Calculated properties

According to r2SCAN+rVV10, trigonal Pd3P2Se6S2 (P-3m1) has a mean atomic volume of 25.0 Å3/atom.
According to r2SCAN+D4, trigonal HgBr2 (P-3m1) has an effective mass of electrons of 0.29 m₀.